DFT results

Ag₂CuSn in P3m1, external pressure of 5 GPa
functional: WC
near-Fermi-level density of states (DOS, window half-width ≈ 0.2 eV): 0.337 states/eV per atom

SnAsGe₂ in Pmm2, external pressure of 8 GPa
functional: GGA-PBE
remark: doubtful
near-Fermi-level density of states (DOS, window half-width ≈ 0.2 eV): 0.362 states/eV per atom

NbC in F-43m
functional: SCAN
near-Fermi-level density of states (DOS, window half-width ≈ 0.2 eV): 0.411 states/eV per atom
mean magnitude of the group velocity on the Fermi surface: 6.182 10⁵ m/s

Ta2CrC3 in Immm, +2% biaxial strain in the (001) plane
functional: GGA-PBE
near-Fermi-level density of states (DOS, window half-width ≈ 0.2 eV): 0.272 states/eV per atom
near-E_F spin polarization: -0.65 %
highest spin moment of any atom: 2.487 μB

L12 NiAu₃, uniaxial strain ∥ [110]: +3%
functional: GGA-PBEsol
remark: doubtful
near-Fermi-level density of states (DOS, window half-width ≈ 0.2 eV): 0.615 states/eV per atom
mean magnitude of the group velocity on the Fermi surface: 5.053 10⁵ m/s

V₂HfTa₂C₅ in Immm, under biaxial strain of -0.8% in the (010) plane
functional: GGA-PBEsol
remark: doubtful: the k-mesh, or the interpolation on it, may be too coarse
near-Fermi-level density of states (DOS, window half-width ≈ 0.2 eV): 0.370 states/eV per atom

TiNbRu₂ in P4/mmm, shear strain of +3.6% between the [110] and [001] directions
functional: PBE+rVV10L
near-Fermi-level density of states (DOS, window half-width ≈ 0.2 eV): 0.802 states/eV per atom
mean magnitude of the group velocity on the Fermi surface: 3.225 10⁵ m/s

KLaSi4 in Pmmm
functional: GGA-PBEsol
near-Fermi-level density of states (DOS, window half-width ≈ 0.2 eV): 0.328 states/eV per atom

VSnS₄, 2D sheet
functional: r²SCAN
near-Fermi-level density of states (DOS, window half-width ≈ 0.2 eV): 0.345 states/eV per atom
near-E_F spin polarization: 80.83 %
highest spin moment of any atom: 1.008 μB

BaFeO₃ in P6₃/mmc, shear strain of +6.75% between the [11̄00] and [112̄0] directions
functional: DFT-LDA
near-Fermi-level density of states (DOS, window half-width ≈ 0.2 eV): 0.308 states/eV per atom
near-E_F spin polarization: -99.14 %
highest spin moment of any atom: 1.668 μB

body-centered cubic Sr
functional: rSCAN
near-Fermi-level density of states (DOS, window half-width ≈ 0.2 eV): 1.420 states/eV per atom

Ta2TiVC4 in Pmmm, +1.6% biaxial strain in the (010) plane
functional: LAK
near-Fermi-level density of states (DOS, window half-width ≈ 0.2 eV): 0.357 states/eV per atom

GeSiP2 in Cm, +3% biaxial strain in the (010) plane
functional: GGA-PBEsol
near-Fermi-level density of states (DOS, window half-width ≈ 0.2 eV): 0.205 states/eV per atom
mean magnitude of the group velocity on the Fermi surface: 12.40 10⁵ m/s
strain energy E_s: 18.72 meV atom⁻¹
mean biaxial stress (tension positive): 5.779 GPa

TiWO₅ in Amm2, uniaxial strain ∥ [001]: +4.5%
functional: GGA-PBEsol
remark: doubtful
near-Fermi-level density of states (DOS, window half-width ≈ 0.2 eV): 0.090 states/eV per atom

NbMoN₂ in P3̄m1
functional: TPSS
near-Fermi-level density of states (DOS, window half-width ≈ 0.2 eV): 0.457 states/eV per atom

PtAu in R-3m, +0.8% biaxial strain in the (0001) plane
functional: optB88-vdW
near-Fermi-level density of states (DOS, window half-width ≈ 0.2 eV): 0.613 states/eV per atom
mean magnitude of the group velocity on the Fermi surface: 6.097 10⁵ m/s